1. Pt2PdGe in Fmmm, Cu substituting for Pt (13-fold site), 1 in 16: PBEsol density of states within about 0.4 eV of the Fermi level 0.325 states/eV per atom
2. VCoPtPd in I-4m2, substitutional iridium impurity at the cobalt site, 1 in every 8 substituted: PBEsol (remark: doubtful) density of states within about 0.4 eV of the Fermi level 1.035 states/eV per atom, spin polarisation near the Fermi level -33.33 %, net spin moment of the cell 4.1 μB, largest spin moment on one atom 1.123 μB
3. TiPt6Ga in P4/mmm, neutral gallium-on-platinum antisite (next to 2 Ga, 8 Pt and 2 Ti), 32-site supercell: r2SCAN density of states within about 0.4 eV of the Fermi level 0.340 states/eV per atom
4. TaZn3 in P63/mmc: r2SCAN+rVV10 density of states within about 0.4 eV of the Fermi level 0.306 states/eV per atom
5. TaWN2 in P3m1, substitutional selenium impurity at the nitrogen site (next to 4 W), doped with 25% selenium: HSE06 density of states within about 0.4 eV of the Fermi level 0.303 states/eV per atom
6. Mg4HfZrPb2 in P4/mmm: LAK density of states within about 0.4 eV of the Fermi level 0.430 states/eV per atom
7. TlSe-type InGaSe2 in I4/mcm: HSEsol density of states within about 0.4 eV of the Fermi level 0.104 states/eV per atom
8. Co3Pd4Ni in P-6m2: LDA density of states within about 0.4 eV of the Fermi level 1.992 states/eV per atom, spin polarisation near the Fermi level -12.98 %, largest spin moment on one atom 2.026 μB
9. Zr8CN7 in P4/mmm, neutral N vacancy (site 1 of 4), 32-atom cell: PBEsol density of states within about 0.4 eV of the Fermi level 0.343 states/eV per atom
10. ZrRh2Cu in Fm-3m, substitutional nickel impurity at the copper site, 1 in every 8 substituted: r2SCAN density of states within about 0.4 eV of the Fermi level 0.680 states/eV per atom, spin polarisation near the Fermi level -13.26 %, net spin moment of the cell 2.45 μB, largest spin moment on one atom 1.123 μB
11. NbCoAl5 in P4/mmm, neutral cobalt vacancy, 28-site supercell: HSE06 density of states within about 0.4 eV of the Fermi level 0.390 states/eV per atom
12. SnGe2Si4 in P1: optB88-vdW density of states within about 0.4 eV of the Fermi level 0.116 states/eV per atom
13. famatinite (Cu3SbS4): vdW-DF3-opt2 density of states within about 0.4 eV of the Fermi level 0.294 states/eV per atom
14. CrMn5Fe2 in I4/mmm, neutral Cr vacancy, 32-atom cell: PBEsol (remark: doubtful) density of states within about 0.4 eV of the Fermi level 1.206 states/eV per atom, spin polarisation near the Fermi level -0.49 %, net spin moment of the cell 29.17 μB, largest spin moment on one atom 1.719 μB
15. ordered CaAuP0.5Sb0.5 in P3m1, neutral phosphorus vacancy, 24-site supercell: SCAN+rVV10 (remark: doubtful) density of states within about 0.4 eV of the Fermi level 0.170 states/eV per atom
16. MnPdNiAu in I-4m2, Ag substituting for Ni, 1 in 8: PBEsol density of states within about 0.4 eV of the Fermi level 0.858 states/eV per atom, spin polarisation near the Fermi level -0.70 %, largest spin moment on one atom 3.800 μB
17. 1T-PtTe2: SG4 density of states within about 0.4 eV of the Fermi level 0.401 states/eV per atom
18. AlB2-type HfB2 in P6/mmm, Zr substituting for Hf, 1 in 8: r2SCAN+SOC density of states within about 0.4 eV of the Fermi level 0.094 states/eV per atom
19. Ni3Sn in P63/mmc: WC density of states within about 0.4 eV of the Fermi level 0.841 states/eV per atom
20. V3GaN in Cmcm, neutral vanadium vacancy (site 1 of 2), 30-site supercell: PBEsol density of states within about 0.4 eV of the Fermi level 0.757 states/eV per atom
21. La5Pd2Al in Fmmm, substitutional germanium impurity at the aluminum site, 1 in every 4 substituted: r2SCAN density of states within about 0.4 eV of the Fermi level 1.066 states/eV per atom
22. Mo2GaC MAX phase, substitutional cobalt impurity at the molybdenum site, 1 in every 16 substituted: r2SCAN density of states within about 0.4 eV of the Fermi level 0.549 states/eV per atom
23. W2Mo8Cr in C2/m: PBEsol density of states within about 0.4 eV of the Fermi level 0.661 states/eV per atom
24. LaNiSb2 in P4/nmm: TM density of states within about 0.4 eV of the Fermi level 0.604 states/eV per atom
25. TiNb4TaC6 in P1, substitutional sulfur impurity at the carbon site (next to 3 Nb, 1 Ta and 2 Ti), 1 in every 18 substituted: optB88-vdW density of states within about 0.4 eV of the Fermi level 0.344 states/eV per atom
26. MoCu3Se4 in P-43m, neutral copper-on-selenium antisite, 32-site supercell: PBEsol density of states within about 0.4 eV of the Fermi level 0.627 states/eV per atom
27. NbMoSi in P-62m: rMGGAC density of states within about 0.4 eV of the Fermi level 0.394 states/eV per atom
28. LaCo4B in P6/mmm, Ba substituting for La (20-fold site), 1 in 6: SOGGA density of states within about 0.4 eV of the Fermi level 1.175 states/eV per atom, spin polarisation near the Fermi level -60.39 %, net spin moment of the cell 21.76 μB, largest spin moment on one atom 1.695 μB
29. Mn5Si3-type Zr5Si3 in P63/mcm, substitutional niobium impurity at the zirconium site (8-fold site), 1 in every 20 substituted: r2SCAN+SOC density of states within about 0.4 eV of the Fermi level 0.484 states/eV per atom
30. Ta5Ru6Pt in C2/m, neutral ruthenium vacancy (next to 1 Pt, 5 Ru and 7 Ta), 24-site supercell: r2SCAN density of states within about 0.4 eV of the Fermi level 0.554 states/eV per atom
31. Sr5Ga2 in C2/c: r2SCAN+D3(BJ) density of states within about 0.4 eV of the Fermi level 0.954 states/eV per atom
32. Sc3Ru2Pt in P-3m1, substitutional nickel impurity at the platinum site, 1 in every 6 substituted: r2SCAN+SOC density of states within about 0.4 eV of the Fermi level 0.403 states/eV per atom